Simulation summary

* cubic Rh4Mn3Hf(111) slab in Im-3m, #229: r2SCAN surface energy 2.38 J/m²
* tetragonal CoZn2F6 in P-421m, #113: r2SCAN+U computed band gap 3.27 eV
* monoclinic AlNi4Hg2LiO8(010) slab in P2/m, #10: r2SCAN+U (remark: may be polar) surface energy 1.22 J/m²
* tetragonal AgTa3Si in P4/mbm, #127: r2SCAN density 13.42 g/cm³, energy above competing phases 362 meV/atom, cohesive energy 6.31 eV/atom, states at Fermi level 0.54 per eV per atom
* tetragonal AgNaF4 in I4/mcm, #140: r2SCANh computed band gap 2.96 eV
* La2MnAlSi2 in P-3m1: r2SCAN shear modulus 51 GPa, Young's modulus 124 GPa
* triclinic NbCu5O4 in P1, #1: r2SCAN density 6.14 g/cm³, energy above competing phases 46 meV/atom, cohesive energy 4.92 eV/atom, states at Fermi level 0.06 per eV per atom
* K2CuBi in Cmcm: r2SCAN shear modulus 8 GPa, Young's modulus 21 GPa
* tetragonal potassium diiodoargentate(I) in P-421m, #113: r2SCAN+rVV10 bulk modulus 14 GPa
* triclinic Cs2Se2O7 in P1, #1: r2SCAN computed least direct gap 4.17 eV
* Ni2MnF6 in P42/mnm: r2SCAN+U density 4.49 g/cm³, energy above competing phases 4 meV/atom
* Cu5Ti6Ta6O29(OH) in P1: r2SCAN density 5.51 g/cm³, energy above competing phases 51 meV/atom, cohesive energy 6.47 eV/atom
* rhombohedral VRhS3 in R3m, #160: r2SCAN+rVV10 net magnetic moment 0.20 μB per atom
* orthorhombic Ta4Ge in Cmmm, #65: r2SCAN net magnetic moment 0.00 μB per atom
* monoclinic Mo2SnO7 in P2/c, #13: r2SCAN+rVV10 volume 12.9 Å³ per atom
* orthorhombic silver orthovanadate in P21212, #18: r2SCAN bulk modulus 76 GPa